Computed values

[r²SCAN+rVV10] EuSb2F12 (C2): Eu 4f orbital occupancy per atom = 6.9